According to RPBE + a Boltzmann size-effect model, L10 CuAu ((100) single crystal, transport along [010], fully diffuse surface scattering (p = 0)) (remark: not checked against measurements; its bulk resistivity comes from a calculation that missed its lab check; the lattice has imaginary phonons at 295 K in one or more functionals) has a resistivity at 295 K for a film thickness of 5 nm of 12.7 μΩ·cm, a resistivity at 295 K for a film thickness of 10 nm of 8.29 μΩ·cm and a resistivity at 295 K for a film thickness of 20 nm of 5.84 μΩ·cm.
At the r2SCAN + a Boltzmann size-effect model level, SrPd5 (space group P6/mmm) (averaged over orientations, single crystal with fully diffuse surfaces) (remark: not checked against measurements; its bulk resistivity comes from a calculation that missed its lab check) shows a resistivity at 295 K for a film thickness of 5 nm of 32.3 μΩ·cm, a resistivity at 295 K for a film thickness of 10 nm of 26.4 μΩ·cm, a resistivity at 295 K for a film thickness of 20 nm of 23.2 μΩ·cm and a resistivity at 295 K for a film thickness of 50 nm of 21.4 μΩ·cm.
At the r2SCAN + a Boltzmann size-effect model level, Ta3Be2 (space group P4/mbm) ((110) top surface, current along [001], single crystal with fully diffuse surfaces) (remark: not checked against measurements; its bulk resistivity comes from a calculation that missed its lab check; the phonons aren't converged) shows a resistivity at 295 K for a film thickness of 5 nm of 26.2 μΩ·cm, a resistivity at 295 K for a film thickness of 10 nm of 23.7 μΩ·cm and a resistivity at 295 K for a film thickness of 20 nm of 22.5 μΩ·cm.
At the r2SCAN + a Boltzmann size-effect model level, Ir1 Li1 (space group P-6m2) (J ⟂ [-12-10] within the (10-11) surface plane, single crystal, Fuchs-Sondheimer-type diffuse surfaces with p = 0) (remark: not checked against measurements; its bulk resistivity comes from a calculation that missed its lab check) shows a resistivity at 295 K for a film thickness of 5 nm of 2070 μΩ·cm, a resistivity at 295 K for a film thickness of 10 nm of 1540 μΩ·cm and a resistivity at 295 K for a film thickness of 20 nm of 1240 μΩ·cm.
At the RPBE + a Boltzmann size-effect model level, lithium metal (Li) (space group Fm-3m) (orientation-averaged, single crystal, diffuse surface scattering (p = 0)) shows a resistivity at 295 K for a film thickness of 5 nm of 18.5 μΩ·cm, a resistivity at 295 K for a film thickness of 10 nm of 13.9 μΩ·cm, a resistivity at 295 K for a film thickness of 20 nm of 11.4 μΩ·cm and a resistivity at 295 K for a film thickness of 50 nm of 9.95 μΩ·cm.
At the RPBE + a Boltzmann size-effect model level, CaCu5-type YCu5 (orientation-averaged, single crystal, diffuse surface scattering (p = 0)) (remark: not checked against measurements; its bulk resistivity comes from a calculation that missed its lab check) shows a resistivity at 295 K for a film thickness of 5 nm of 22.6 μΩ·cm, a resistivity at 295 K for a film thickness of 10 nm of 16.9 μΩ·cm, a resistivity at 295 K for a film thickness of 20 nm of 13.9 μΩ·cm and a resistivity at 295 K for a film thickness of 50 nm of 12.2 μΩ·cm.
According to PBEsol + a Boltzmann size-effect model, L21 Ni2ZnGe (orientation-averaged, single crystal, diffuse surface scattering (p = 0)) (remark: not checked against measurements; its bulk resistivity comes from a calculation that missed its lab check) has a resistivity at 295 K for a film thickness of 5 nm of 24.5 μΩ·cm, a resistivity at 295 K for a film thickness of 10 nm of 20.5 μΩ·cm, a resistivity at 295 K for a film thickness of 20 nm of 18.5 μΩ·cm and a resistivity at 295 K for a film thickness of 50 nm of 17.3 μΩ·cm.
According to r2SCAN + a Boltzmann size-effect model, V2B3 (space group Cmcm) ((010) top surface, current in that plane and perpendicular to [001], single crystal with fully diffuse surfaces) (remark: not checked against measurements; its bulk resistivity comes from a calculation that missed its lab check) has a resistivity at 295 K for a film thickness of 5 nm of 20.4 μΩ·cm, a resistivity at 295 K for a film thickness of 10 nm of 16.7 μΩ·cm and a resistivity at 295 K for a film thickness of 20 nm of 14.7 μΩ·cm.
At the r2SCAN + a Boltzmann size-effect model level, Ca1 Ge2 Rh2 (space group I4/mmm) (orientation-averaged, single crystal, diffuse surface scattering (p = 0)) (remark: not checked against measurements; its bulk resistivity comes from a calculation that missed its lab check) shows a resistivity at 295 K for a film thickness of 5 nm of 32.0 μΩ·cm, a resistivity at 295 K for a film thickness of 10 nm of 23.5 μΩ·cm, a resistivity at 295 K for a film thickness of 20 nm of 18.7 μΩ·cm and a resistivity at 295 K for a film thickness of 50 nm of 15.8 μΩ·cm.
According to r2SCAN + a Boltzmann size-effect model, C49 zirconium disilicide (J ⟂ [100] within the (001) surface plane, single crystal, Fuchs-Sondheimer-type diffuse surfaces with p = 0) (remark: not checked against measurements; its bulk resistivity comes from a calculation that missed its lab check) has a resistivity at 295 K for a film thickness of 5 nm of 76.1 μΩ·cm, a resistivity at 295 K for a film thickness of 10 nm of 56.5 μΩ·cm and a resistivity at 295 K for a film thickness of 20 nm of 45.3 μΩ·cm.
According to r2SCAN + a Boltzmann size-effect model, Mo (space group Im-3m) ((111) top surface, current along [10-1], single crystal with fully diffuse surfaces) has a resistivity at 295 K for a film thickness of 5 nm of 11.6 μΩ·cm, a resistivity at 295 K for a film thickness of 10 nm of 8.44 μΩ·cm and a resistivity at 295 K for a film thickness of 20 nm of 6.82 μΩ·cm.
According to r2SCAN + a Boltzmann size-effect model, L12 Pt3Ag (space group Pm-3m) ((110) top surface, current in that plane and perpendicular to [001], single crystal with fully diffuse surfaces) (remark: not checked against measurements; its bulk resistivity comes from a calculation that missed its lab check) has a resistivity at 295 K for a film thickness of 5 nm of 15.3 μΩ·cm, a resistivity at 295 K for a film thickness of 10 nm of 12.5 μΩ·cm and a resistivity at 295 K for a film thickness of 20 nm of 10.8 μΩ·cm.
According to r2SCAN + a Boltzmann size-effect model, In1 Pd3 (space group Pm-3m) (orientation-averaged, single crystal, diffuse surface scattering (p = 0)) (remark: not checked against measurements; its bulk resistivity comes from a calculation that missed its lab check) has a resistivity at 295 K for a film thickness of 5 nm of 20.4 μΩ·cm, a resistivity at 295 K for a film thickness of 10 nm of 15.5 μΩ·cm, a resistivity at 295 K for a film thickness of 20 nm of 12.7 μΩ·cm and a resistivity at 295 K for a film thickness of 50 nm of 11.0 μΩ·cm.
At the r2SCAN + a Boltzmann size-effect model level, B2 AuZn (space group Pm-3m) (J ⟂ [100] within the (001) surface plane, single crystal, Fuchs-Sondheimer-type diffuse surfaces with p = 0) (remark: not checked against measurements; its bulk resistivity comes from a calculation that missed its lab check; the phonons aren't converged; the lattice has imaginary phonons at 295 K in one or more functionals) shows a resistivity at 295 K for a film thickness of 5 nm of 21.1 μΩ·cm, a resistivity at 295 K for a film thickness of 10 nm of 15.9 μΩ·cm and a resistivity at 295 K for a film thickness of 20 nm of 13.1 μΩ·cm.
At the r2SCAN + a Boltzmann size-effect model level, Ag2 Mg1 Zn1 (space group Fm-3m) (J ⟂ [110] within the (001) surface plane, single crystal, Fuchs-Sondheimer-type diffuse surfaces with p = 0) (remark: not checked against measurements; its bulk resistivity comes from a calculation that missed its lab check) shows a resistivity at 295 K for a film thickness of 5 nm of 13.3 μΩ·cm, a resistivity at 295 K for a film thickness of 10 nm of 9.31 μΩ·cm and a resistivity at 295 K for a film thickness of 20 nm of 7.05 μΩ·cm.
According to r2SCAN + a Boltzmann size-effect model, Ca1 Ge2 Ni2 (space group I4/mmm) (J ⟂ [010] within the (100) surface plane, single crystal, Fuchs-Sondheimer-type diffuse surfaces with p = 0) (remark: not checked against measurements; its bulk resistivity comes from a calculation that missed its lab check) has a resistivity at 295 K for a film thickness of 5 nm of 24.1 μΩ·cm, a resistivity at 295 K for a film thickness of 10 nm of 20.3 μΩ·cm and a resistivity at 295 K for a film thickness of 20 nm of 18.2 μΩ·cm.
At the r2SCAN + a Boltzmann size-effect model level, PdBi (space group P63/mmc) ((11-20) top surface, current along [0001], single crystal with fully diffuse surfaces) (remark: not checked against measurements; its bulk resistivity comes from a calculation that missed its lab check) shows a resistivity at 295 K for a film thickness of 5 nm of 28.9 μΩ·cm, a resistivity at 295 K for a film thickness of 10 nm of 20.7 μΩ·cm and a resistivity at 295 K for a film thickness of 20 nm of 16.4 μΩ·cm.
According to r2SCAN + a Boltzmann size-effect model, CaZn2Al2 (space group I4/mmm) ((111) top surface, current along [1-10], single crystal with fully diffuse surfaces) (remark: not checked against measurements; its bulk resistivity comes from a calculation that missed its lab check) has a resistivity at 295 K for a film thickness of 5 nm of 18.9 μΩ·cm, a resistivity at 295 K for a film thickness of 10 nm of 13.5 μΩ·cm and a resistivity at 295 K for a film thickness of 20 nm of 10.5 μΩ·cm.
At the RPBE + a Boltzmann size-effect model level, δ-Pd2Al3 (space group P-3m1) (orientation-averaged, single crystal, diffuse surface scattering (p = 0)) (remark: not checked against measurements; its bulk resistivity comes from a calculation that missed its lab check) shows a resistivity at 295 K for a film thickness of 5 nm of 20.7 μΩ·cm, a resistivity at 295 K for a film thickness of 10 nm of 14.5 μΩ·cm, a resistivity at 295 K for a film thickness of 20 nm of 11.0 μΩ·cm and a resistivity at 295 K for a film thickness of 50 nm of 8.69 μΩ·cm.
According to r2SCAN + a Boltzmann size-effect model, L12 ZrIr3 ((110) single crystal, transport along [001], fully diffuse surface scattering (p = 0)) (remark: not checked against measurements; its bulk resistivity comes from a calculation that missed its lab check) has a resistivity at 295 K for a film thickness of 5 nm of 17.2 μΩ·cm, a resistivity at 295 K for a film thickness of 10 nm of 13.4 μΩ·cm and a resistivity at 295 K for a film thickness of 20 nm of 11.3 μΩ·cm.
At the PBEsol + a Boltzmann size-effect model level, hcp rhenium (space group P63/mmc) (J ⟂ [-12-10] within the (10-11) surface plane, single crystal, Fuchs-Sondheimer-type diffuse surfaces with p = 0) (remark: the lattice has imaginary phonons at 295 K in one or more functionals) shows a resistivity at 295 K for a film thickness of 5 nm of 15.6 μΩ·cm, a resistivity at 295 K for a film thickness of 10 nm of 13.0 μΩ·cm and a resistivity at 295 K for a film thickness of 20 nm of 11.8 μΩ·cm.
At the r2SCAN + a Boltzmann size-effect model level, Cu3Au-type HfRh3 ((110) single crystal, transport along [001], fully diffuse surface scattering (p = 0)) (remark: not checked against measurements; its bulk resistivity comes from a calculation that missed its lab check) shows a resistivity at 295 K for a film thickness of 5 nm of 17.5 μΩ·cm, a resistivity at 295 K for a film thickness of 10 nm of 14.4 μΩ·cm and a resistivity at 295 K for a film thickness of 20 nm of 12.8 μΩ·cm.
According to r2SCAN + a Boltzmann size-effect model, Ni2 Sc1 Si2 (space group I4/mmm) (J ⟂ [100] within the (001) surface plane, single crystal, Fuchs-Sondheimer-type diffuse surfaces with p = 0) (remark: not checked against measurements; its bulk resistivity comes from a calculation that missed its lab check) has a resistivity at 295 K for a film thickness of 5 nm of 32.6 μΩ·cm, a resistivity at 295 K for a film thickness of 10 nm of 27.0 μΩ·cm and a resistivity at 295 K for a film thickness of 20 nm of 23.9 μΩ·cm.
At the r2SCAN + a Boltzmann size-effect model level, C54 titanium disilicide (top-surface normal (100), J ∥ [011], single crystal, p = 0, cell setting a < b < c) (remark: not checked against measurements; its bulk resistivity comes from a calculation that missed its lab check) shows a resistivity at 295 K for a film thickness of 5 nm of 25.4 μΩ·cm, a resistivity at 295 K for a film thickness of 10 nm of 18.5 μΩ·cm and a resistivity at 295 K for a film thickness of 20 nm of 14.8 μΩ·cm.
At the r2SCAN + a Boltzmann size-effect model level, LiCu2Si (space group Fm-3m) ((111) top surface, current along [10-1], single crystal with fully diffuse surfaces) (remark: not checked against measurements; its bulk resistivity comes from a calculation that missed its lab check) shows a resistivity at 295 K for a film thickness of 5 nm of 14.6 μΩ·cm, a resistivity at 295 K for a film thickness of 10 nm of 10.1 μΩ·cm and a resistivity at 295 K for a film thickness of 20 nm of 7.65 μΩ·cm.
At the r2SCAN + a Boltzmann size-effect model level, FeB-type hafnium monosilicide (J ⟂ [010] within the (100) surface plane, single crystal, Fuchs-Sondheimer-type diffuse surfaces with p = 0) (remark: not checked against measurements; its bulk resistivity comes from a calculation that missed its lab check) shows a resistivity at 295 K for a film thickness of 5 nm of 45.0 μΩ·cm, a resistivity at 295 K for a film thickness of 10 nm of 32.6 μΩ·cm and a resistivity at 295 K for a film thickness of 20 nm of 25.6 μΩ·cm.
At the r2SCAN + a Boltzmann size-effect model level, FeB-type titanium monoboride ((101) single crystal, transport along [010], fully diffuse surface scattering (p = 0)) (remark: not checked against measurements; its bulk resistivity comes from a calculation that missed its lab check) shows a resistivity at 295 K for a film thickness of 5 nm of 13.4 μΩ·cm, a resistivity at 295 K for a film thickness of 10 nm of 11.4 μΩ·cm and a resistivity at 295 K for a film thickness of 20 nm of 10.4 μΩ·cm.
At the PBEsol + a Boltzmann size-effect model level, Mg1 Ni2 Sn1 (space group Fm-3m) (orientation-averaged, single crystal, diffuse surface scattering (p = 0)) (remark: not checked against measurements; its bulk resistivity comes from a calculation that missed its lab check) shows a resistivity at 295 K for a film thickness of 5 nm of 16.7 μΩ·cm, a resistivity at 295 K for a film thickness of 10 nm of 12.7 μΩ·cm, a resistivity at 295 K for a film thickness of 20 nm of 10.5 μΩ·cm and a resistivity at 295 K for a film thickness of 50 nm of 9.01 μΩ·cm.
At the PBEsol + a Boltzmann size-effect model level, ScRh3 (space group Pm-3m) (averaged over orientations, single crystal with fully diffuse surfaces) (remark: not checked against measurements; its bulk resistivity comes from a calculation that missed its lab check) shows a resistivity at 295 K for a film thickness of 5 nm of 21.2 μΩ·cm, a resistivity at 295 K for a film thickness of 10 nm of 17.5 μΩ·cm, a resistivity at 295 K for a film thickness of 20 nm of 15.6 μΩ·cm and a resistivity at 295 K for a film thickness of 50 nm of 14.5 μΩ·cm.
At the PBEsol + a Boltzmann size-effect model level, B19 MoPt (orientation-averaged, single crystal, diffuse surface scattering (p = 0)) (remark: not checked against measurements; its bulk resistivity comes from a calculation that missed its lab check) shows a resistivity at 295 K for a film thickness of 5 nm of 35.6 μΩ·cm, a resistivity at 295 K for a film thickness of 10 nm of 29.4 μΩ·cm, a resistivity at 295 K for a film thickness of 20 nm of 26.3 μΩ·cm and a resistivity at 295 K for a film thickness of 50 nm of 24.5 μΩ·cm.
According to r2SCAN + a Boltzmann size-effect model, B2 RuGa (space group Pm-3m) ((001) top surface, current in that plane and perpendicular to [100], single crystal with fully diffuse surfaces) (remark: not checked against measurements; its bulk resistivity comes from a calculation that missed its lab check) has a resistivity at 295 K for a film thickness of 5 nm of 14.9 μΩ·cm, a resistivity at 295 K for a film thickness of 10 nm of 12.5 μΩ·cm and a resistivity at 295 K for a film thickness of 20 nm of 11.4 μΩ·cm.
At the r2SCAN + a Boltzmann size-effect model level, alpha-TiCr2 (J ⟂ [110] within the (001) surface plane, single crystal, Fuchs-Sondheimer-type diffuse surfaces with p = 0) (remark: not checked against measurements; its bulk resistivity comes from a calculation that missed its lab check) shows a resistivity at 295 K for a film thickness of 5 nm of 26.4 μΩ·cm, a resistivity at 295 K for a film thickness of 10 nm of 20.7 μΩ·cm and a resistivity at 295 K for a film thickness of 20 nm of 17.4 μΩ·cm.